Computed values

Q: What does optB88-vdW give for PdGeSi (I4mm)?
A: The lowest Γ-point phonon frequency excluding acoustic modes (imaginary reported as negative) is -39.15 cm-1.

Q: What does DFT-HSE06 give for In₂Al₂PAs₃ (P3m1) (-2.4% biaxial strain in the (10-10) plane)?
A: The lowest Γ-point phonon frequency excluding acoustic modes (imaginary reported as negative) is 40.70 cm-1.

Task: estimate the DFT-HSE06 result for IrN2 (P21/c) (+2.4% biaxial strain in the (010) plane).
Answer: lowest Γ-point phonon frequency excluding acoustic modes (imaginary reported as negative) 174.1 cm-1

Task: estimate the DFT-HSE06 result for SrMo2Si2C (P4/mmm) (+1.2% shear strain between [100] and [001]).
Answer: lowest Γ-point phonon frequency excluding acoustic modes (imaginary reported as negative) 140.6 cm-1

Task: estimate the PET-OMAD-S (machine-learned potential) result for CaZnO2 (P-4m2).
Answer: lowest Γ-point phonon frequency excluding acoustic modes (imaginary reported as negative) 191.2 cm-1

Q: What does DFT-r2SCAN give for AgSbO2 (C2/c)?
A: The lowest Γ-point phonon frequency excluding acoustic modes (imaginary reported as negative) is 43.37 cm-1, the mean electronic dielectric constant ε∞ is 5.416 and the n∞ (orientational average) is 2.327.

Q: What does DFT-PBEsol give for Ag₂ThAu₂Se₄ (C2/m)?
A: The lowest Γ-point phonon frequency excluding acoustic modes (imaginary reported as negative) is 33.43 cm-1.

Q: What does DFT-PBEsol give for ScInOSe₂ (P4/nmm)?
A: The lowest Γ-point phonon frequency excluding acoustic modes (imaginary reported as negative) is 25.91 cm-1.

Task: estimate the DFT-r2SCAN result for full-Heusler LiPd₂Si.
Answer: lowest Γ-point phonon frequency excluding acoustic modes (imaginary reported as negative) 140.8 cm-1

Q: What does DFT-PBEsol give for Sc₄SSe₅ (C2/m)?
A: The lowest Γ-point phonon frequency excluding acoustic modes (imaginary reported as negative) is 68.08 cm-1.

Q: What does DFT-r2SCAN give for Ta₃NbAs₄O₄ (P1)?
A: The lowest Γ-point phonon frequency excluding acoustic modes (imaginary reported as negative) is 88.09 cm-1.

Task: estimate the DFT-PBEsol result for Cu₂CdSnS₂Te₂ (Fmm2) (at 0.5 GPa).
Answer: lowest Γ-point phonon frequency excluding acoustic modes (imaginary reported as negative) 42.87 cm-1

Task: estimate the DFT-r2SCAN result for Si₄GeSn₃ (P2) (+2.4% uniaxial strain along [001], other dimensions held).
Answer: lowest Γ-point phonon frequency excluding acoustic modes (imaginary reported as negative) 62.85 cm-1

Task: estimate the HISS result for Pt₂AuHg₃ (P4/mmm) (at 3 GPa).
Answer: lowest Γ-point phonon frequency excluding acoustic modes (imaginary reported as negative) 38.34 cm-1

Task: estimate the DFT-PBEsol result for In4AsPSb2 (I-4) (+2% uniaxial strain along [001]).
Answer: lowest Γ-point phonon frequency excluding acoustic modes (imaginary reported as negative) 43.93 cm-1

Q: What does DFT-PBEsol give for Pt2Ni4AlGe5 (I4/mmm)?
A: The lowest Γ-point phonon frequency excluding acoustic modes (imaginary reported as negative) is -32.14 cm-1.

Task: estimate the DFT-PBEsol result for D1a WNi₄ (-2% uniaxial strain along [100]).
Answer: lowest Γ-point phonon frequency excluding acoustic modes (imaginary reported as negative) 181.7 cm-1

Task: estimate the CHGNet 0.3.0+D3(BJ) (machine-learned potential) result for AlCl3 (R-3) (at 1.5 GPa).
Answer: lowest Γ-point phonon frequency excluding acoustic modes (imaginary reported as negative) 96.17 cm-1

Task: estimate the HSE12s result for ZrNi₂Si₂ (I4/mmm) (-1.5% biaxial strain in the (110) plane).
Answer: lowest Γ-point phonon frequency excluding acoustic modes (imaginary reported as negative) 172.8 cm-1

Task: estimate the PET-OMAD-S (machine-learned potential) result for Ti₃InGa₂ (P4/mmm).
Answer: lowest Γ-point phonon frequency excluding acoustic modes (imaginary reported as negative) 85.68 cm-1

Q: What does DFT-PBEsol give for epsilon-tantalum nitride (P6̄2m) (at 2 GPa)?
A: The lowest Γ-point phonon frequency excluding acoustic modes (imaginary reported as negative) is 148.8 cm-1.

Task: estimate the DFT-PBEsol result for AgCuHgGeTe₄ (I4̄).
Answer: lowest Γ-point phonon frequency excluding acoustic modes (imaginary reported as negative) 28.40 cm-1

Task: estimate the DFT-PBEsol result for HgIn₂SeTe₃ (P1).
Answer: lowest Γ-point phonon frequency excluding acoustic modes (imaginary reported as negative) 38.09 cm-1

Q: What does DFT-PBEsol give for TaPd₂ (Cmcm) (+1.6% biaxial strain in the (001) plane)?
A: The lowest Γ-point phonon frequency excluding acoustic modes (imaginary reported as negative) is 51.54 cm-1.

Task: estimate the DFT-r2SCAN result for Cd₃Zn₄Se₇ (R3m).
Answer: lowest Γ-point phonon frequency excluding acoustic modes (imaginary reported as negative) 21.17 cm-1

Task: estimate the rVV10 result for Pd₅SnSe₂ (I4/mmm) (+1.5% biaxial strain in the (001) plane).
Answer: lowest Γ-point phonon frequency excluding acoustic modes (imaginary reported as negative) 61.44 cm-1

Q: What does DFT-r2SCAN give for monoclinic AgCNS (+3% shear strain between [010] and [100]) (remark: doubtful: it relaxed to a cell whose proportions differ from the given one's by over 8%)?
A: The lowest Γ-point phonon frequency excluding acoustic modes (imaginary reported as negative) is 23.16 cm-1, the mean electronic dielectric constant ε∞ is 4.406 and the n∞ (orientational average) is 2.099.

Task: estimate the SevenNet-l3i5 (machine-learned potential) result for MgLa₂ZrO₆ (R3).
Answer: lowest Γ-point phonon frequency excluding acoustic modes (imaginary reported as negative) 93.06 cm-1

Q: What does DFT-r2SCAN give for TiGaB (P-6m2)?
A: The lowest Γ-point phonon frequency excluding acoustic modes (imaginary reported as negative) is 79.73 cm-1.

Q: What does PET-OMAD-S (machine-learned potential) give for CdZn5S3Te3 (P3m1)?
A: The lowest Γ-point phonon frequency excluding acoustic modes (imaginary reported as negative) is 23.16 cm-1, the direction-averaged lattice contribution to the thermal conductivity at room temperature is 2.626 W/mK, the phonon thermal conductivity κph in the plane normal to c at room temperature is 3.362 W/mK, the κph ∥ c at room temperature is 1.154 W/mK and the average lattice thermal conductivity of the isotopically pure crystal at room temperature is 2.695 W/mK.

Task: estimate the DFT-PBEsol result for PNO (P3₂).
Answer: lowest Γ-point phonon frequency excluding acoustic modes (imaginary reported as negative) 155.3 cm-1, direction-averaged lattice contribution to the thermal conductivity at room temperature 13.00 W/mK, phonon thermal conductivity κph in the plane normal to c at room temperature 9.621 W/mK, κph ∥ c at room temperature 19.77 W/mK and average lattice thermal conductivity of the isotopically pure crystal at room temperature 13.01 W/mK

Task: estimate the rVV10 result for 1T-tantalum diselenide (P3̄m1) (-2% uniaxial strain along [1-100]).
Answer: lowest Γ-point phonon frequency excluding acoustic modes (imaginary reported as negative) 137.2 cm-1